First-principles data

| formula | symmetry | case | method | remark | result |
|---|---|---|---|---|---|
| the gas-phase dissociative ionization e⁻ + SiFClI → SiClI⁺ + F + 2 e⁻ | - | - | PBE0-D3(BJ)//ωB97X-D3(BJ) | not checked against measurements | thermochemical threshold energy at 0 K 13.63 eV |
| O vacancy near the SiO$_2$/Si(001) interface (model 2) | - | interface 1, depth 2.5 Å into a-SiO$_2$, 2 silicon neighbors | TASK | one site in one model; one charge is only metastable; the same calculation in HSE06 missed its lab check | transition level above valence band of Si (+2/+1) -0.75 eV; transition level above valence band of Si (+2/0) -1.75 eV; transition level above valence band of Si (+1/0) -2.75 eV |
| Mo (molybdenum) | #229 | suspended (100)-oriented film, 1.73 nm in thickness,, at 300 K, for charge transport in the [011] direction in a slab of 11 atomic planes | DFT-r2SCAN | not checked against measurements | ballistic conductance per width (Fermi level shifted by -0.2 eV) 16.7 G₀/nm; ballistic conductance per width (Fermi level shifted by -0.1 eV) 17.6 G₀/nm; ballistic conductance per width (Fermi level shifted by +0.1 eV) 19.0 G₀/nm; ballistic conductance per width (Fermi level shifted by +0.2 eV) 20.8 G₀/nm |
| bixbyite In2O3 | Ia-3 | Cr on In's site, on the In site with 6 O neighbours at a mean 2.19 Å, net spin 2 μB at charge +1 and 3 μB at charge 0, in a metastable form at charge 0 | DD-r2SCAN | such barriers missed their lab check, and real ones can be far lower | classical capture barrier from the configuration-coordinate curves (electron capture at charge +1) 0.08 eV; Marcus capture barrier (electron capture at charge +1) 0.11 eV |
| wurtzite gallium(III) nitride | #186 | defect pair of Mg on the Ga site and a missing N atom, charge +1, spin 1/2, about Cs symmetry, nucleus: Ga with 4 N at 1.93 to 1.98 Å, 3.06 Å from the atom with the most spin, mean of 2 alike, the lower in isotropic coupling's size of 2 such | DD-PBE0 on HSE06 geometries | this charge is never the stable one; rough, as it's sensitive to the k-mesh; the isotropic part lacks core polarization | isotropic ⁶⁹Ga hyperfine coupling a 22.7 MHz; axial ⁶⁹Ga hyperfine coupling b (A∥ = a + 2b) 1.82 MHz |
| product adduct in the gas-phase ligand-exchange reaction of AlF$_3$ with AlH(CH$_3$)$_2$ to give AlHF$_2$ and Al(CH$_3$)$_2$F | - | singlet state | r2SCAN-D4//ωB97X-D3(BJ) | not checked against measurements | enthalpy at 298 K relative to the separated reactants -225.9 kJ/mol |
| HfZrO4 | Pc | F on O's site, an ordered alloy, in its lowest form at each charge | DFT-r2SCAN | not checked against measurements | relaxation volume (charge -1, Fermi level at the valence band top) 4.7 Å³; relaxation volume (charge -1, Fermi level at the conduction band bottom) 2.6 Å³; slope of the formation energy with tensile biaxial strain in the (001) plane (charge -1, Fermi level at the valence band top) 7 meV/%; slope of the formation energy with tensile strain under uniaxial stress along [100] (charge -1, Fermi level at the valence band top) 27 meV/% |
| monoclinic (P21/c) ZrO2 with Ge on 6.25% of the cation sites and uncompensated vacancies on 1.56% of the O sites | - | stress-free, one quasi-random Zr30Ge2O63 cell | r2SCAN+rVV10 | - | density 5.764 g/cm³; effective polar phonon frequency 349 cm-1 |
| non-crystalline SiO$_2$ with 4.1 surface OH groups per square nanometer | - | reaction O-H* + MoCl5 → O-MoCl4* + HCl at a full inhibitor layer of tris(dimethylamino)(methyl)silane (bound by SiMe(NMe2)3 + H* → SiC5H15N2* + C2H7N; 1.4 per nm²), less one molecule per cell,, A = 1.45 nm² per cell | r2SCAN+rVV10 | not checked against measurements; one patch of a glass that a learned potential made; the slab has a lower form | transition-state energy (relative to the separated reactants) -0.50 eV; activation barrier (from the adsorbed state) 0.82 eV; shift of the transition-state energy by the inhibitor (inhibited less uninhibited surface, each at its best site) -0.09 eV; reaction energy (from the separated reactants to the adsorbed products) -0.67 eV; reaction energy (from the separated reactants to the separated products) -0.31 eV |
| amorphous SiO_x (x = 1.75) in a supercell of composition Si$_{40}$O$_{70}$ | - | reaction Si-O + H2O → Si-OH + H-O of one molecule with one Si-O bond, at the saddle point, for one site chosen for a low-lying TS (bond length 1.63 Å, attacked Si neighbors: 4 O, leaving O neighbors: 2 Si, Si–O–Si angle: 137°) | r2SCAN+rVV10 | the glass is a bond-switching model | imaginary wavenumber with the rest of the glass held still 885 cm-1; distance from the attacked Si to the leaving O 1.93 Å; distance from the attacked Si to the molecule's O 1.76 Å; distance from the molecule's O to the transferred H 1.15 Å; distance from the leaving O to the transferred H 1.28 Å |
| organosilicate glass (SiCOH) with CH3/Si = 2/3 (Si$_{27}$C$_{18}$O$_{45}$H$_{54}$ model) | - | one NH3 molecule, most favorable site in one cell, center to nearest glass atom 2.29 Å before insertion, shortest contact after insertion 2.03 Å for N–Si, no thermal motion | r2SCAN+rVV10 | the glass is a bond-switching model | harmonic wavenumber of the guest with the glass held still (highest mode) 3550 cm-1; harmonic wavenumber of the guest with the glass held still (2nd highest mode) 3520 cm-1; harmonic wavenumber of the guest with the glass held still (3rd highest mode) 3420 cm-1; harmonic wavenumber of the guest with the glass held still (4th highest mode) 1630 cm-1; harmonic wavenumber of the guest with the glass held still (5th highest mode) 1620 cm-1; harmonic wavenumber of the guest with the glass held still (6th highest mode) 1300 cm-1 |
| wurtzite AlN alloyed with Sc at 33.3% of the cation sites | - | (0001) layer biaxially strained by +1%, one Al$_{32}$Sc$_{16}$N$_{48}$ quasirandom cell, no configurational averaging | DFT-r2SCAN | not checked against measurements | longitudinal sound speed along c at open circuit 8.68 km/s |
| amorphous Al2SiO5 | - | reaction Si-O + H2O → Si-OH + H-O of one molecule with one Si-O bond, at one 1.6 Å bond picked as typical, with the attacked Si bonded to 4 O, and the leaving O to 2 Si at an angle of 137° to the bond | PBE0-D3(BJ) on r2SCAN+rVV10 geometries | a learned potential made the glass; the attacked bond doesn't fully break; a higher saddle may lie on the way | calculated gap of the cell at Γ (at the transition state) 6.32 eV |
| gas-phase dissociative electron attachment e⁻ + SiMe(OEt)2 → Si(OEt)2 + CH3⁻ | - | - | r2SCAN-D4//ωB97X-D3(BJ) | not checked against measurements | thermochemical threshold energy at 0 K 1.93 eV |
| bilayer of H-MoSTe (S-Mo-Te from the bottom) on WSe2 in AbA BcB stacking | - | site order bottom to top, uppercase = anion, coherently strained layers | DFT (LDA) | not checked against measurements | valence band maximum relative to the vacuum above -3.823 eV; conduction band minimum relative to the vacuum above -3.545 eV |
| a Ge dangling bond (backed by three Ge) with added H near the interface of GeO2 on Ge(001) (model 2) | - | 2.3 Å into the Ge from interface 1 | DFT-r2SCAN | one site in one model; this method missed its lab check | Ge-H bond length (charge state 0) 1.534 Å; harmonic Ge-H stretch wavenumber (charge state 0) 2072 cm-1; anharmonic Ge-H stretch wavenumber (charge state 0) 2003 cm-1; harmonic Ge-D stretch wavenumber (charge state 0) 1475 cm-1; anharmonic Ge-D stretch wavenumber (charge state 0) 1440 cm-1 |
| NO on N-terminated ε-TaN(10-11) | - | - | rev-vdW-DF2 | - | shortest bond from adsorbate N to surface Ta 2.01 Å; shortest bond from adsorbate O to surface Ta 2.12 Å; N-O bond length within the adsorbate 1.49 Å |
| wurtzite GaN with Zn on 16.7% of the cation sites and Si on 16.7% of the cation sites | - | (0001) film at +2% biaxial strain, one quasi-random Ga32Zn8Si8N48 cell | DFT (LDA) | the same calculation in r2SCAN+rVV10 missed its lab check | optical permittivity perpendicular to c 5.77; optical permittivity along c 5.83 |
| the gas-phase reaction Te(hmds)2 → Te(hmds) + hmds | - | hmds: bis(trimethylsilyl)amido | PBE0-D3(BJ) | - | Te-N distance to the leaving ligand in the reactant 2.032 Å; total Wiberg-Mayer bond order to the leaving ligand 0.87; relaxed force constant of the bond that breaks 259 N/m; Bader charge on the leaving ligand in the reactant -0.46 e; electronic dissociation energy to unrelaxed fragments 269 kJ/mol |
| a-InGaO (In:Ga = 1:5) | - | Ga atom (neighbours O at 1.84, 1.84, 1.85 and 1.90 Å; nearest metal Ga at 3.17 Å; 4.08 Å from the defect) at an O vacancy (charge +1; the missing O was bonded to 3 Ga; nearest metals Ga at 1.6 Å, Ga at 1.8 Å, Ga at 2.1 Å, Ga at 3.2 Å and Ga at 3.9 Å) | LAK on r2SCAN geometries | a learned potential made the glass; this form is never the stable one in HSE06 | net s spin on the atom (in its PAW sphere) 0.004 electrons; net p spin on the atom (in its PAW sphere) 0.005 electrons; net d spin on the atom (in its PAW sphere) 0.001 electrons |
| gaseous Mo(Me-amd)⁻ | - | septet, anion of: (N,N'-dimethylacetamidinato)molybdenum | ωB97M-V//ωB97X-D3(BJ) | the triplet is spin-contaminated, so the true gap may differ much; a ground state's spin is unsure | electronic energy of the triplet relative to the septet 0.71 eV |
| dissociation of adsorbed CH$_3$NH$_2$ into adsorbed CH$_2$NH$_2$ and H on the Al/Ni-terminated NiAl(110) surface | - | - | RPBE//rev-vdW-DF2 | not checked against measurements | reaction energy (each species adsorbed separately) 0.88 eV |
| the gas-phase dissociative ionization e⁻ + FeCl(CO) → Fe(CO) + Cl⁺ + 2 e⁻ | - | - | CCSD(T)//ωB97X-D3(BJ) | not checked against measurements; a ground state's spin is unsure | thermochemical threshold energy at 0 K 17.83 eV |
| migration of atomic boron out toward the Al-terminated (001) face of θ-phase CuAl$_2$ | - | boron at 1.4 atoms per nm², moving from its lowest energy minimum at depths of 2.15 to 4.3 Å to its lowest at depths up to 2.15 Å | RPBE on rescaled rev-vdW-DF2 geometries | not checked against measurements | overall barrier (without zero-point energy) 0.57 eV |